Simulation summary

## wurtzite AlN (P63mc), interstitial Co, with the pure elements as reservoirs
r2SCAN with HSE06 band edges results
remark: a lower state may be missing; not checked against measurements
formation energy ΔEf with the Fermi level at the center of the bandgap: 5.04 eV
defect charge state q (EF at midgap): 1 e

## MoO(OH)Br2 adsorbed on Si-terminated hexagonal MoSi2(10-11)
rev-vdW-DF2 results
shortest Mo–Si bond length between adsorbate and surface: 2.44 Å
shortest adsorbate-surface Mo-Mo bond length: 2.95 Å
shortest Br–Si bond length between adsorbate and surface: 2.87 Å
shortest O–Si bond length between adsorbate and surface: 1.74 Å
shortest O–Mo bond length between adsorbate and surface: 2.18 Å
longest Mo-Br bond length in the adsorbate: 2.56 Å

## amorphous Ta2O5 with 4.7 OH/nm², reaction Ru(tmm)(CO)3 → Ru(tmm)(CO)2* + CO (Ru(tmm)(CO)3 = tricarbonyl(trimethylenemethane)ruthenium) at a full inhibitor layer of trimethoxy(propyl)silane (bound by Si(nPr)(OMe)3 + H* → SiC5H13O2* + CH4O; 1.6 per nm²), at a gas pressure of 10 Pa, in a 1.27 nm² simulation cell
transition-state theory on r2SCAN+rVV10 results
remark: not checked against measurements; one patch of a glass that a learned potential made; the slab has a lower form; with estimated vibrations
Arrhenius activation energy for desorption of the gaseous product at 250 °C: 0.24 eV
log10 of the frequency factor for desorption of the gaseous product in s⁻¹ at 250 °C: 14.3
log10 k_des (k_des in s⁻¹) for the gaseous product at 250 °C: 12.0

## hydroxylated monoclinic HfO2(-111), with 2.3 terminal OH and 2.3 bridging OH per nm², after adsorbing 4.6 HF per nm², reaction HF(g) → HF(surface, split or whole), 1.31 nm² cell
HSE06//r2SCAN+rVV10 results
remark: not checked against measurements; a rebuilt layer, which a real surface needn't reach
average ΔE of reaction over the coverage range from zero to the present coverage: -1.55 eV
avg. reaction energy, initial coverage 3.1 nm⁻², final coverage as stated: -1.47 eV

## TMS-functionalized α-cristobalite SiO2(101) with 2.4 O-TMS and 2.4 OH per nm², Ga atom (bonded to 3 C, and to O of the surface) of intact adsorbed GaMe3, areal coverage of 0.61 per square nanometer
PBEsol ΔSCF on r2SCAN+rVV10 geometries results
remark: its lab check passed, but had no case like this; one of several forms of this termination; its calibration, in a metal, may not carry over
Ga 2p3/2 BE (vs. E_vac of the adsorbate-free surface, one-point calibration to experiment): 1121.15 eV

## Ruddlesden-Popper Sr3Hf2O7 (#36)
DD-PBE0 on r2SCAN+rVV10 geometries results
calculated band gap: 6.50 eV

## C (P63/mmc), (10-10) surface, graphitic structure, 17.0 Å slab, relaxed in the 1×1 cell, a cut that shares one atomic plane's atoms between the two sides
r2SCAN+rVV10 results
remark: may depend on the slab's thickness; r2SCAN probably overstates the clean faces' magnetism
WF: 4.50 eV
experimental value: C (graphite, P63/mmc): work function 4.3 eV

## atomic H adsorbed on fluorinated MgO(111), with 13.1 bridging F per nm², coverage 1.09 per nm²
RPBE-D3//r2SCAN+rVV10 results
remark: not checked against measurements
adsorption energy, defined as E(adsorbate/surface) − E(surface) − E(free adsorbate): -0.04 eV
E_ads (vs. ½ H2): 2.25 eV

## ferroelectric orthorhombic phase of ZrO2 with 12.5% Ge on cation sites, the dopants in a cluster of adjacent sites, fully relaxed Zr28Ge4O64 supercell
HSE06 results
⟨ε^S⟩, static relative permittivity: 26.8
static k value along the long a-axis at fixed strain: 20.2
ε22(0), electronic plus ionic, at fixed strain: 27.6
ε33^S (static, polar axis c): 32.6

## low-density a-InGaZnO4 (ρ = 5.24 g/cm³), Zn atom (bonded to 4 O at 1.86 to 2.05 Å), defect-free, melt-quenched sample 4
HSE06 on r2SCAN geometries results
remark: such values missed their lab check; a learned potential made the glass
nuclear quadrupole coupling constant C_Q of ⁶⁷Zn: -26.6 MHz

## clean rutile TiO2(110), surface Ti atom (bonded to 6 O; 1.1 Å below the surface's top heavy atom; one of 6 alike)
PBEsol ΔSCF on r2SCAN+rVV10 geometries results
remark: its calibration, in a metal, may not carry over; less sure for a transition metal in a compound
Ti 2p3/2 ionization potential (IP, relative to vacuum, aligned to one experimental line): 462.82 eV

## In-site Sn complexed with added H near the boundary between amorphous Al2O3 and the (001) face of bixbyite In2O3, 0.9 Å away from interface 1, within the bixbyite In2O3
HSE06 results
remark: one site in one model; not checked against measurements
binding energy (positive if bound) relative to interstitial H 7.3 Å into the bixbyite In2O3 (Fermi level at the VBM of bixbyite In2O3): 0.06 eV
binding energy (positive if bound) relative to interstitial H 7.3 Å into the bixbyite In2O3 (Fermi level at mid-gap of bixbyite In2O3): 0.06 eV
binding energy (positive if bound) relative to interstitial H 7.3 Å into the bixbyite In2O3 (Fermi level at the CBM of bixbyite In2O3): 0.06 eV

## polar orthorhombic (Pca21) Hf0.5Zr0.5O2 with Ti on 9.38% of the cation sites, stress-free, one quasi-random Zr15Hf14Ti3O64 cell
r2SCAN results
remark: not checked against measurements
polycrystalline bulk modulus in the Hill approximation: 172 GPa
Hill shear modulus, GH: 99 GPa

## p(2×2) asymmetric-dimer reconstruction of clean Si(100), C atom (in CH3AlCl; bonded to 3 H and Al) of reacted AlMe2Cl (split into CH3AlCl (on Si) and CH3 (on Si)), areal coverage of 0.85 per square nanometer
HSE06 ΔSCF on r2SCAN+rVV10 geometries results
remark: not checked against measurements; other products may be lower
ΔEB(C 1s) relative to gaseous Me2AlCl (reference C bound to 3 H and Al): -2.09 eV

## In-Ga-O in the amorphous phase (In:Ga at. ratio 3:1), Ga atom (neighbours O at 1.81, 1.83 and 1.92 Å; H at 1.60 Å; nearest metal Ga at 3.06 Å; 1.6 Å from the defect) at an O vacancy holding two H (charge +2; as one H on metal and a hydroxyl; the missing O was bonded to 2 In and 2 Ga; nearest metals Ga at 2.0 Å, In at 2.2 Å, Ga at 2.2 Å, In at 2.7 Å and Ga at 3.4 Å)
HSE06 on r2SCAN geometries results
remark: such values missed their lab check; a learned potential made the glass
nuclear quadrupole coupling constant C_Q of ⁷¹Ga: 20.4 MHz
asymmetry parameter η of the electric field gradient tensor: 0.34

## α-In2Se3 monolayer, at +4% biaxial strain, uniform polarization reversal at fixed lattice, starting with the fourfold metal below and sixfold above, s is the path length over all atoms
r2SCAN+rVV10 results
remark: not checked against measurements
energy relative to the start at s = 2.16 Å: 102.9 meV per 5-atom cell
energy relative to the start at s = 2.46 Å: 102.8 meV per 5-atom cell

## the reaction Mo(cyclo[CCHCHCHCH])* → Mo* + cyclo[CCHCHCHCH]* on Si-terminated Mo3Si(110)
harmonic transition-state theory on optB88-vdW//rev-vdW-DF2 results
remark: the same calculation in rev-vdW-DF2 missed its lab check on barriers; a much lower path may exist
log10 of the forward rate constant in s⁻¹ at 200 °C: -11.2
log10 of the forward rate constant in s⁻¹ at 300 °C: -6.8
log10 of the forward rate constant in s⁻¹ at 400 °C: -3.7
log10 of the reverse reaction rate per site in s⁻¹ at unit coverages and 300 °C: 5.8

## 4H-silicon carbide, Sn replacing C, polytype: 4H, site: C (hexagonal), charge: +2 e
r2SCAN results
remark: rough, as its electronic state depends on the k-points
on-site force constant of Sn along the softest direction: 13.0 eV/Å²
on-site force constant of Sn along the intermediate principal axis: 22.8 eV/Å²
largest eigenvalue of the on-site force-constant matrix of Sn: 26.4 eV/Å²

## the gas-phase ion-pair formation e⁻ + RuH(CO) → Ru(CO)⁺ + H⁻ + e⁻
ωB97M-V//ωB97X-D3(BJ) results
remark: not checked against measurements
0 K thermochemical threshold energy: 9.43 eV

## an O vacancy in amorphous In-Ga-Zn oxide (In:Ga:Zn = 10:1:1), 177-atom sample no. 3, Fermi level at the conduction band minimum, against ½O2
HSE06 (relaxed in HSE06) results
remark: a learned potential made the glass; not checked against measurements; corrected for the glass's own relaxation
site-minimum formation energy, charge +2: 0.90 eV

## reaction hfac* → CHC(CF3)O* + CF3CO* on Rh(211), hfac: hexafluoroacetylacetonate
harmonic transition-state theory on RPBE//rev-vdW-DF2 results
log10 of the forward rate constant in s⁻¹ at 200 °C: 9.9
log10 of the forward rate constant in s⁻¹ at 300 °C: 10.6
log10 of the forward rate constant in s⁻¹ at 400 °C: 11.1
log10 of the reverse reaction rate per site in s⁻¹ at unit coverages and 300 °C: 6.2

## *SiCl2F → *SiCl2 + *F on the Ni/Si-terminated NiSi(111) facet
harmonic transition-state theory on optB88-vdW//rev-vdW-DF2 results
remark: the same calculation in rev-vdW-DF2 missed its lab check on barriers
log10 of the forward rate constant in s⁻¹ at 200 °C: 5.1
log10 of the forward rate constant in s⁻¹ at 300 °C: 6.5
log10 of the forward rate constant in s⁻¹ at 400 °C: 7.4
log10 of the reverse reaction rate per site in s⁻¹ at unit coverages and 300 °C: 2.7

## gaseous phosphorus trifluoride (PF3), F atom (bonded to P; one of 3 alike), isolated-molecule calculation
RPBE ΔSCF on r2SCAN+rVV10 geometries results
F 1s ionization potential (IP, relative to vacuum, aligned to one experimental line): 693.90 eV
F 1s core-electron binding energy shift (ΔCEBE) relative to F bound to H in an isolated HF molecule: -0.41 eV

## (Sc, Nb)-codoped t-Hf0.5Zr0.5O2 (P42/nmc) with dopants on 12.5% and 12.5% of cation sites, respectively, no applied stress, one SQS realization with cell contents Hf12Zr12Sc4Nb4O64
HSE06 on r2SCAN+rVV10 geometries results
remark: not checked against measurements
calculated band gap (counting any defect levels): 4.88 eV